r2SCAN predicts that SnGe3 [R3m] has a calculated band gap E$_{g}$ of 0.00 eV.

r2SCAN predicts that Sr3SSe2 [Immm] has an atomic volume of 29.8 Å3/atom.

SevenNet-l3i5 (machine-learned potential) gives trigonal WCuAl [P3$_{1}$12] a second-order elastic constant C$_{44}$ of 45.89 GPa, a polycrystalline Poisson's ratio ν (Hill average) of 0.419, a v$_{L}$ (polycrystal) of 4.719 km/s, a v$_{t}$ (polycrystal) of 1.758 km/s and a θ$_{D}$ from elastic constants of 244.3 K.

PBEsol gives orthorhombic ordered YSc$_{0.5}$In$_{0.5}$N$_{2}$ [Pmm2] (-2.4% [001] uniaxial strain) an E$_{strain}$ of 7.672 meV atom⁻¹ and a uniaxial normal stress (compression negative) of -7.782 GPa.

AM05 predicts that A15 V3Au [Pm-3n] has a mean density of states in a window of roughly ±0.2 eV centred on E$_{F}$ of 1.766 states/eV per atom.

PET-OMAD-S (machine-learned potential) predicts that monoclinic Sc$_{6}$SnSi$_{2}$Te$_{3}$ [C2/m] has a v$_{t}$ (polycrystal) of 2.870 km/s and a θ$_{D}$ from elastic constants of 333.4 K.

PET-MAD-S 1.6+D3(BJ) (machine-learned potential) gives hexagonal KBeSb [P$\bar{6}$m2] a lowest optical phonon frequency at Γ (imaginary shown as negative) of 101.9 1/cm, a κ$_{l}$,avg (300 K) of 8.738 W/m-K, a phonon thermal conductivity κ$_{ph}$ in the plane normal to c at 300 K of 11.84 W/m-K, a c-axis κ$_{lat}$ at 300 K of 2.534 W/m-K and an isotopically pure lattice thermal conductivity κ$_{pure}$ at 300 K, averaged over x, y and z of 8.889 W/m-K.

PBEsol predicts that half-Heusler TiNiGe [F-43m] has a bulk modulus of 160 GPa.

r2SCAN gives tetragonal CaCo$_{2}$B$_{2}$N [I4/mmm] a mean density of states in a window of roughly ±0.4 eV centred on E$_{F}$ of 0.469 states/eV per atom, a spin polarization ratio near the Fermi energy of -58.83 % and a largest on-site spin moment of 0.675 μ_B.

PBEsol predicts that rhombohedral Ba$_{2}$SrLa$_{4}$O$_{9}$ [R3] has a second-order elastic constant C$_{33}$ of 159.9 GPa, a second-order elastic constant C$_{44}$ of 23.03 GPa, a highest phonon frequency at q = 0 for the cell used in the calculation of 603.7 1/cm, a mixing energy relative to Ba$_{3}$La$_{4}$O$_{9}$ and Sr$_{3}$La$_{4}$O$_{9}$ in the R3 structure of -1.434 meV atom⁻¹, a polycrystalline Poisson's ratio ν (Hill average) of 0.354 and a v$_{L}$ (polycrystal) of 4.853 km/s.

HSE06 gives rhombohedral Na$_{2}$Li$_{2}$SrP$_{2}$ [R$\bar{3}$m] a calculated band gap E$_{g}$ of 1.80 eV.

optB86b-vdW gives monoclinic Cd$_{6}$Se$_{2}$Te$_{3}$S [C2] a mean density of states in a window of roughly ±0.4 eV centred on E$_{F}$ of 0.281 states/eV per atom.